Simulation summary

Compound, Symmetry, System, Functional, Result
Fe2PdTi3, P4/mmm, +3% (001) biaxial strain, TPSS, density of states N(E) averaged over approximately EF ± 0.2 eV 0.887 states/eV per atom
NiRh2, P-3m1, -, PBEsol, density of states N(E) averaged over approximately EF ± 0.2 eV 1.649 states/eV per atom; average Fermi velocity 3.387 10⁵ m/s; spin polarization near EF -13.58 %; largest on-site spin moment 0.393 μ_B
SnTe3Zn2, P-3m1, -, MVS, density of states N(E) averaged over approximately EF ± 0.2 eV 0.146 states/eV per atom
CuMo2Ti, P4mm, -, PBEsol+SOC, density of states N(E) averaged over approximately EF ± 0.2 eV 0.924 states/eV per atom; average Fermi velocity 2.458 10⁵ m/s